{"compound": "CaMn2NP", "space_group": "Cmcm", "method": "PBEsol", "net magnetization [μB per atom]": 0.38}
{"compound": "HfSnPtSe6", "space_group": "R3", "system": "external pressure of 1 GPa", "method": "HSE12", "calculated minimum direct band gap [eV]": 2.095}
{"compound": "KNaZnO2", "space_group": "C2/m", "method": "MACE-MPA-0 (machine-learned potential)", "ΔEf [eV/atom]": -1.41}
{"compound": "HfWO5", "space_group": "Cm", "method": "r²SCAN", "atomic volume [Å^3/atom]": 14.2}
{"compound": "TiTa2CrN4", "space_group": "R3m", "method": "HSE06", "calculated bandgap energy [eV]": 0.00}
{"compound": "IrRu3", "space_group": "C2/m", "method": "PBEsol", "atomic volume [Å^3/atom]": 13.5}
{"compound": "Sr2RhZnN", "space_group": "P4/mmm", "method": "MACE-MPA-0 (machine-learned potential)", "bulk modulus K [GPa]": 47}
{"compound": "Cu4Zn5", "space_group": "I4/mmm", "system": "(001) in-plane biaxial strain of +1%", "method": "r²SCAN", "average DOS within approximately ±0.2 eV of the Fermi level [states/eV per atom]": 0.213, "average of the two in-plane principal stresses (tension taken as positive) [GPa]": 0.648}